DFT results

When Mg3Cr2O8 (C2221, no. 20) is calculated with HSE06, the calculated electronic band gap is 2.1 eV.
When MnTiO4 (Cccm, no. 66) is calculated with r2SCAN+U, the calculated electronic band gap is 2.2 eV.